First-principles data

At the ωB97X-D3(BJ) level, gaseous AlMe(SiH3)⁺ (singlet, cation of: methyl(silyl)aluminium) shows a Hirshfeld charge on the Al atom of 0.81 e, a Hirshfeld charge on the methyl ligand of -0.01 e and a Hirshfeld charge on the silyl ligand of 0.20 e.
According to RPBE//rev-vdW-DF2, the reaction CO* → C* + O* on Al/Ni-terminated NiAl(110) precovered with 8.5 CO per nm² (surface cell area 0.94 nm²) (remark: not checked against measurements; the surface itself rearranges) has a reaction energy (each species adsorbed separately) of 0.16 eV.
According to optB88-vdW//rev-vdW-DF2, SiH2OCH(CH2N(CH3)2)(CH3)* → dmap* + SiH2* on Si-terminated NiSi2(111) (dmap: 1-dimethylamino-2-propoxide) (remark: not checked against measurements) has a reaction energy (each species adsorbed separately) of 0.05 eV.
According to CCSD(T)//ωB97X-D3(BJ), the gas-phase ion-pair formation e⁻ + SiCl(SH) → SiCl⁺ + SH⁻ + e⁻ (remark: not checked against measurements) has a thermochemical threshold energy at 0 K of 8.67 eV.
At the r2SCAN+rVV10 level, Hf(NEtMe)4 adsorbed on hydroxylated α-Al2O3(0001), with 15.3 bridging OH per nm² (coverage 0.73 per nm², intact) shows a shortest hydrogen bond (O-H···N, from the surface's H to the acceptor) of 2.23 Å, a largest change in Hf-N bond length on adsorption of 0.056 Å and a largest change in C-N bond length on adsorption of 0.013 Å.
At the r2SCAN+rVV10 level, Bi-doped polar orthorhombic Hf0.5Zr0.5O2 (Pca2₁) with Bi on 18.8% of cation sites and charge-compensating vacancies on 4.69% of O sites (stress-free, one SQS (Hf13Zr13Bi6O61), homogeneous switching, polar layers become spacers and spacers become polar) (remark: includes an atom's hop to another site) shows a mean travel of the anions relative to the cations of 0.448 Å and an effective charge of an anion over its travel of -1.96 e.
At the PBE0-D3(BJ)//ωB97X-D3(BJ) level, the gas-phase dissociative electron attachment e⁻ + SiCl2(NHtBu) → SiCl(NHtBu) + Cl⁻ (remark: not checked against measurements) shows a thermochemical threshold energy at 0 K of -0.67 eV.
At the ωB97X-D3(BJ) level, gaseous Zr(O)H2⁺ (doublet, rearranged, cation of: dihydridooxozirconium) shows a zero-point energy of 0.486 eV.
According to r2SCAN+rVV10, a loss peak (mostly the O-H stretch of OH bonded to two Hf) in the infrared difference spectrum (after less before, reacting groups only, field normal to the surface, 20 cm-1 line width) of the step O-H* + SiMe3(NMe2) → O-SiMe3* + HNMe2 on hydroxyl-covered monoclinic HfO2(001) with 7.6 bridged OH groups per nm² (cell area 1.1 nm²) (remark: not checked against measurements; the product may have lower forms) has an infrared intensity lost (per cell, as that of one line of the same height) of 11 km/mol.
At the a collision-limit estimate on r2SCAN-D4//PBE0-D3(BJ) level, the gas-phase reaction AsMe2(NCO) → AsMe2 + NCO (remark: not checked against measurements) shows a log10 of an upper bound on the high-pressure rate constant in s⁻¹ (200 °C) of -17.7, a log10 of an upper bound on the high-pressure rate constant in s⁻¹ (300 °C) of -11.4 and a log10 of an upper bound on the high-pressure rate constant in s⁻¹ (400 °C) of -7.0.
According to r²SCAN, an interstitial titanium atom (Ti_i) in β-gallium oxide (remark: the spin is unsure; a lower state may be missing) has a unpaired electrons (charge +4) of 0.0, a unpaired electrons (charge +3) of 1, a unpaired electrons (charge +2) of 0.0 and a local moment on the Ti atom (charge +3, in its PAW sphere) of 0.80 μB.
At the rev-vdW-DF2 level, cyclo[CH2CH2CH2CHCH] adsorbed on Si-terminated NbSi2(10-12) shows a shortest bond from adsorbate C to surface Si of 1.94 Å, a shortest bond from adsorbate C to surface Nb of 2.81 Å, a shortest bond from adsorbate H to surface Nb of 2.22 Å and a longest C-C bond length within the adsorbate of 1.57 Å.
At the transition-state theory on HSE06-D3(BJ)//r2SCAN+rVV10 with a ωB97M-V cluster correction level, the etch step (*Si)3Si(NH2) + HF(g) → (*Si)2SiF(NH2) + *SiH (HF breaking the Si-Si back bond) on (111) surface of silicon with every outermost atom terminated by a single hydrogen atom (1.15 nm² surface cell) (remark: r2SCAN+rVV10 missed its lab check on barriers) shows a log10 of the rate of crossing the barrier in s⁻¹ (from the gas at 1 Torr, per free site, 25 °C) of -24.7, a log10 of the rate of crossing the barrier in s⁻¹ (from the gas at 1 Torr, per free site, 250 °C) of -13.1, a log10 of the rate of crossing the barrier in s⁻¹ (from the gas at 1 Torr, per free site, 600 °C) of -6.8, a log10 of the rate constant of crossing the barrier in s⁻¹ (from the adsorbed state, 25 °C) of -21.8, a log10 of the rate constant of crossing the barrier in s⁻¹ (from the adsorbed state, 250 °C) of -7.2 and a log10 of the rate constant of crossing the barrier in s⁻¹ (from the adsorbed state, 600 °C) of 0.7.
At the r²SCAN level, interstitial O in non-crystalline InGaZnO4 (at a site where it rests at charge 0 as a peroxide ion, with O bonded to In at 2.15 Å, Ga at 2.20 Å, In at 2.30 Å, and O bonded to Ga at 1.95 Å, Zn at 2.13 Å, Fermi level at the conduction band minimum, against ½O2) (remark: a learned potential made the glass; not checked against measurements, and a related check on crystals missed; one site in one model; includes a lasting rearrangement of the glass) shows a formation energy (charge -2) of -0.48 eV.
At the RPBE level, a fully strained (unrelaxed in-plane) epitaxial Cu layer on Au(111) (remark: the same calculation in r2SCAN+rVV10 missed its lab check on wetting) shows an energy per atom to add monolayer 1 from the unstrained bulk metal (negative if it wets) of 0.42 eV, an energy per atom to add monolayer 2 from the unstrained bulk metal of 0.13 eV, an energy per atom to add monolayer 3 from the unstrained bulk metal of 0.19 eV, a change in surface energy from the first monolayer, against the bulk metal of 0.88 J/m², a binding energy per atom of the first monolayer against free atoms (positive if bound) of 2.62 eV and an energy per atom to bury the first monolayer under the substrate's top layer of -0.49 eV.
At the r2SCAN ΔSCF level, an In atom (neighbours O at 2.03, 2.07, 2.09, 2.16 and 2.25 Å; nearest metal In at 3.15 Å; 2.83 Å from the defect) at interstitial H (charge +1; as a hydroxyl; nearest metals In at 2.6 Å, Ga at 2.8 Å, In at 2.8 Å, Ga at 3.0 Å and Ga at 3.0 Å) in amorphous In-Ga oxide (In:Ga = 1:1) (remark: not checked against measurements; a learned potential made the glass; without the cell's charged background, about 0.2 eV higher per unit of positive charge) shows a core-level In 3d binding-energy shift (relative to its element's mean in the defect-free film) of 0.42 eV.
At the PBE0-D3(BJ)/SMD//B3LYP-D4 with no outer waters level, the aqueous equilibrium [Ce(H2O)9]⁴⁺ + C2H3O2⁻ ⇌ [Ce(C2H4O2)(OH)(H2O)7]³⁺ + H2O (ligand, in any protonation state: acetate) (remark: the same calculation in ωB97M-V/SMD missed its lab check; the method's mean absolute error on like measurements is 8.8 log units) shows a log10 of the binding constant at 25 °C of 15.7.
At the transition-state theory on optB88-vdW//r2SCAN+rVV10 level, the reaction O-H* + HfCp(NMe2)3 → O-Hf(C5H5)(NMe2)2* + HNMe2 (HfCp(NMe2)3 = (cyclopentadienyl)tris(dimethylamido)hafnium) at a full inhibitor layer of butanoic acid (bound by nPrCOOH + OH* → C4H7O2* + H2O; 3.4 per nm²) on amorphous SiO2 with 4.1×10¹⁴ OH/cm² (1.45 nm² surface unit cell, gas-phase pressure of 10 Pa) (remark: not checked against measurements; from a constrained structure, not a true saddle; one patch of a glass that a learned potential made; the separated products may be too high; the slab has a lower form; with estimated vibrations) shows a log10 of the net rate per site in s⁻¹, ignoring competing reactions (150 °C) of -6.0, a log10 of the net rate per site in s⁻¹, ignoring competing reactions (250 °C) of -5.8 and a log10 of the net rate per site in s⁻¹, ignoring competing reactions (350 °C) of -5.7.
At the r2SCAN with HSE06 band edges + a hydrogenic model with r2SCAN's band mass level, substitutional tin on the gallium site (SnGa) in hexagonal gallium nitride (remark: the host's gap may be too narrow; this method missed its lab check) shows a transition level above valence band (+1/0) of 3.19 eV and a transition level below conduction band (+1/0) of 0.03 eV.
At the r²SCAN level, an H atom (neighbours In at 1.73 Å (which has 4 O), Zn at 1.88 Å (3 O); nearest O at 2.44 and 2.50 Å) at an O vacancy holding two H (charge 0; as two H on metals; the missing O was bonded to 1 In and 3 Zn; nearest metals Zn at 1.8 Å, In at 2.1 Å, Zn at 2.1 Å, Zn at 2.6 Å and Zn at 3.5 Å) in a-In–Ga–Zn–O with cation ratio In:Ga:Zn = 1:1:2 (remark: such values missed their lab check, which had only other elements; a learned potential made the glass) shows a quadrupole coupling C_Q of ²H of 0.060 MHz and a field-gradient asymmetry η of 0.34.
According to r2SCAN with semicore states, an O atom (bonded to 2 In, 1 Ga and 1 Zn at 1.90 to 2.31 Å) in a-In–Ga–Zn–O with cation ratio In:Ga:Zn = 4:2:3 (defect-free, melt-quenched sample 5) (remark: such values missed their lab check; a learned potential made the glass) has a quadrupole coupling C_Q of ¹⁷O of 1.87 MHz.
At the ωB97M-V//ωB97X-D3(BJ) level, gaseous ZrF4(CO) (name: carbonyltetrafluorozirconium) shows a C 2p share of the extra electron's orbital in the relaxed anion of 46 %, a O 2p share of the extra electron's orbital in the relaxed anion of 22 %, a Zr 4d share of the extra electron's orbital in the relaxed anion of 22 %, a F 2p share of the extra electron's orbital in the relaxed anion of 5 %, a share of the extra electron's orbital in the relaxed anion that lies outside the free atoms' occupied shells of 6 % and a root-mean-square radius of the extra electron's orbital in the relaxed anion of 1.7 Å.
According to harmonic transition-state theory on optB88-vdW//rev-vdW-DF2, the elementary step SiHI3* + * → SiI3* + H* on tetragonal MoSi2(112) with Si termination (remark: the same calculation in rev-vdW-DF2 missed its lab check on barriers; a pose with a barely broken bond is lower; further bonds break past the saddle) has a log10 of the forward rate constant in s⁻¹ (200 °C) of 11.1, a log10 of the forward rate constant in s⁻¹ (300 °C) of 11.4 and a log10 of the forward rate constant in s⁻¹ (400 °C) of 11.7.
At the r2SCAN-D4/SMD//B3LYP-D4 with no outer waters level, NH3 binding to [In(NH3)(H2O)5]³⁺ in water (giving [In(NH3)2(H2O)4]³⁺ + H2O) (remark: the same calculation in ωB97M-V/SMD missed its lab check; the method's mean absolute error on like measurements is 8.8 log units) shows a log10 of the binding constant at 25 °C of 6.4.
According to r2SCAN+rVV10, the reaction Ru(dmbd)(CO)3 → Ru(dmbd)(CO)2* + CO* (Ru(dmbd)(CO)3 = tricarbonyl(2,3-dimethylbutadiene)ruthenium) at a full inhibitor layer of acetic acid (bound by AcOH → C2H3O2* + ½ H2; 5.6 per nm²) on bare (100) face of TiN (1.78 nm² supercell) (remark: not checked against measurements; from a constrained structure, not a true saddle; its electronic state is in doubt) has an activation barrier (from the adsorbed state) of 3.32 eV.
According to r2SCAN + Kubo-Greenwood on PBEsol geometries, randomly placed Co atoms on Al sites in cobalt aluminide (CoAl) in Pm-3m, cubic (defect site fraction 6.1/100 overall, 12% on Al sites, FM initial guess, static ions, mean over x, y and z) (remark: not checked against measurements; this functional tends to overestimate metals' moments) has a residual resistivity of one spin channel alone (spin parallel to the starting moments) of 100 μΩ cm and a residual resistivity of one spin channel alone (spin antiparallel to the starting moments) of 920 μΩ cm.
At the rev-vdW-DF2//r2SCAN+rVV10 level, tricarbonyl(trimethylenemethane)ruthenium adsorbed on a full inhibitor layer of (dimethylamino)trimethylsilane (bound by SiMe3(NMe2) → SiC3H9* + C2H6N*; 1.3 per nm²), less one molecule per cell, on bare C54-TiSi2(001) (1.57 nm² cell) (remark: not checked against measurements; the adsorbed molecule has taken so much charge that it has all but reacted; the slab has a lower form) shows a molecular adsorption energy (negative if bound) of -2.93 eV.
At the rev-vdW-DF2 level, Co(tmeda)Cl2 adsorbed on Co(0001) (tmeda: tetramethylethylenediamine) (remark: this method missed its lab check; a bond is so stretched that an adsorbate may be little more than its pieces; some starts fell apart, so it may be short-lived) shows an adsorption energy (negative if bound) of -3.11 eV and a formation energy (against Co(s), CH4(g), NH3(g), HCl(g) and H2(g)) of 2.04 eV.
According to r2SCAN+rVV10, one W atom on free-standing monolayer 1H-MoS2 with Nb in place of one Mo (at the transition state for passing through) (remark: the path crosses beside the opening) has a shortest W-Nb distance of 3.13 Å and a deformation energy of the sheet of 8.46 eV.
At the HSE06 + Boltzmann transport with a constant relaxation time level, atokite (SnPd3) (r2SCAN lattice parameters and atomic positions) (remark: the same calculation in r2SCAN missed its lab check on Hall coefficients for a constant mean free path) shows an ordinary weak-field Hall coefficient at 295 K (negative if electron-like) of 24.8 ×10⁻¹⁰ m³/C.
At the r²SCAN level, migration of the aluminum interstitial in Ta5N6 in P63/mcm, hexagonal shows a Bader charge of Al (in the lowest state) of 2.52 e, a magnetic moment of Al (in the lowest state) of 0.0 μB, a relaxation volume (in the lowest state) of 2.7 Å³ and a shortest Al-N distance (in the lowest state) of 2.04 Å.
According to LC-ωPBE-D3(BJ)/SMD//B3LYP-D4, the oxidation of the Si–Si bond in the silicon cluster model Si(OH)3-SiH3 by HO2⁻ in aqueous solution (1 M etchant, +6 explicit H2O, multi-step oxidation) (remark: this method missed its lab check) has a Gibbs energy of the reactant complex relative to the separated reactants (25 °C) of -4.6 kJ/mol, a Gibbs energy of the first transition state relative to the separated reactants (Si-O forms, 25 °C) of 28.8 kJ/mol, a Gibbs energy of the intermediate relative to the separated reactants (adduct, 25 °C) of 11.3 kJ/mol, a Gibbs energy of the second transition state relative to the separated reactants (Si-O forms, Si-Si breaks, O-O breaks and H transfer, 25 °C) of 57.6 kJ/mol and a Gibbs energy of the product complex relative to the separated reactants (25 °C) of -549.8 kJ/mol.